First-principles data

With DFT-PBEsol, we obtain for Sc$_2$InYN$_4$ (space group #123) a density of 5.850 g/cm³, a mean distance to the nearest neighbour of 2.272 Å, a lattice constant a of 3.283 Å, a lattice constant c of 9.208 Å and a mean distance from the Y site to its 6 nearest neighbours of 2.325 Å. Calculations on Si$_3$CO$_8$ (space group #12) with MACE-MPA-0+D3(BJ) (machine-learned potential) yield a lowest optical phonon at the zone centre (negative if imaginary) of -486.9 cm⁻¹. Calculations on ordered Mg$_{0.5}$Zn$_{0.5}$Te (space group #156) with SCAN yield a calculated band gap of 1.70 eV. Calculations on In$_2$GaS$_3$ (space group #71) with DFT-PBE yield an energy of formation of -0.41 eV per atom.